Computed values

[r2SCAN+rVV10] zinc blende ZnO co-doped with 16.7% Li and 16.7% Sc on the cation sites, fully relaxed, single Zn32Li8Sc8O48 SQS: effective coordination number (ECN) of Zn = 3.9, average length of bonds to Zn = 1.964 angstrom, effective coordination number (ECN) of Sc = 4.0, average length of bonds to Sc = 1.981 angstrom, effective coordination number (ECN) of Li = 3.8, average length of bonds to Li = 1.961 angstrom
[HSE06-D3(BJ)//r2SCAN+rVV10 with a ωB97M-V cluster correction] α-cristobalite SiO2(101) with 4.9 single silanols per nm², reaction O-H* + TiCp(NMe2)3 → O-Ti(C5H5)(NMe2)2* + HNMe2 (first ligand exchange), 1.63 nm² cell (remark: not checked against measurements; includes a rearrangement after desorption): desorption energy of the gaseous byproduct = -0.27 eV